Simulation summary

Q: What does r²SCAN give for P substituting for S (4-fold site) in Sc3S4 (P-1) (1 in 16)?
A: The electronic density of states near the Fermi level (within about 0.4 eV) is 0.269 states/eV per atom.

Task: estimate the GGA-PBEsol result for a neutral B interstitial in TiNbC2 (P4/mmm) (32-atom cell).
Answer: electronic density of states near the Fermi level (within about 0.4 eV) 0.320 states/eV per atom

Q: What does OFR2 give for a substitutional As impurity at the Te site (As_Te) (site 2 of 4) in WTaS2Te2 (P3m1, trigonal) (1 out of 12) (remark: doubtful: the average over energy may be far from the value at the Fermi level itself, and can even change the other way)?
A: The electronic density of states near the Fermi level (within about 0.4 eV) is 0.513 states/eV per atom.

Task: estimate the HSE result for a substitutional Se impurity at the Ge site (Se_Ge) in copper germanium sulfide (Imm2, orthorhombic) (1 out of 5) (remark: doubtful: the average over energy may be far from the value at the Fermi level itself, and can even change the other way).
Answer: electronic density of states near the Fermi level (within about 0.4 eV) 0.036 states/eV per atom